First-principles data

r2SCAN meta-GGA predicts that a (100)-oriented tetragonal Y3Au2 surface (space group P4/mbm) (half a layer of Y termination above Au) has a work function φ of 3.23 eV.
r2SCAN meta-GGA gives a (001)-oriented orthorhombic Ca3Ir3Zn surface (space group Cmcm) (half a layer of Zn termination above Ir) a work function φ of 3.78 eV.
r2SCAN meta-GGA gives a (100)-oriented cubic Mn4Al13Si4 surface (space group F-43m) (Al termination above 5 Al, Al, 2 Si, 2 Mn and Al) a work function φ of 4.37 eV.
r2SCAN meta-GGA predicts that a (100)-oriented perovskite-type LuRh3B surface (Rh2B termination above LuRh) has a work function φ of 5.32 eV.
r2SCAN meta-GGA gives a (001)-oriented triclinic LaMo6Se4S4 surface (space group P1) (half a layer of La termination above Se and MoSeS) a work function φ of 4.60 eV.
r2SCAN meta-GGA predicts that a (10-11)-oriented hexagonal CeNiAs surface (space group P-6m2) (Ni termination above Ce) has a work function φ of 2.86 eV.
r2SCAN meta-GGA predicts that a (111)-oriented L21 Ru2FeSn surface (Sn termination above Ru) has a work function φ of 4.78 eV.
r2SCAN+rVV10 gives the (101) surface of La2RhBi4 (space group P-4m2) (ending in half a plane of Bi over Bi and RhBi) a work function φ of 4.33 eV.
r2SCAN meta-GGA predicts that a (112)-oriented tetragonal URhGa5 surface (space group P4/mmm) (2 Ga termination above URhGa) has a work function φ of 4.07 eV.
r2SCAN meta-GGA gives the (101) surface of Ta4Fe4Si7 (space group I4/mmm) (ending in half a plane of Fe over TaSi3) a work function φ of 4.41 eV.
r2SCAN meta-GGA gives the (0001) surface of L11 PtCu (space group R-3m) (ending in Pt over Cu) a work function φ of 5.70 eV.
r2SCAN meta-GGA gives a (001)-oriented monoclinic Nb3VO8 surface (space group Cm) (2 O termination above NbVO) a work function φ of 3.99 eV.
r2SCAN meta-GGA predicts that a (001)-oriented orthorhombic Sr3Zn3In surface (space group Cmcm) (Sr termination above Zn) has a work function φ of 2.28 eV.
r2SCAN meta-GGA gives a (110)-oriented orthorhombic SrMg3Si3 surface (space group Cmcm) (Sr termination above Mg) a work function φ of 3.06 eV.
r2SCAN meta-GGA gives a (10-10)-oriented hexagonal CaAgP surface (space group P-62m) (Ag termination above P) a work function φ of 3.56 eV.
r2SCAN+rVV10 gives the (011) surface of Ga4BiAs3 (space group Amm2) (ending in BiAs over 2 Ga) a work function φ of 5.60 eV.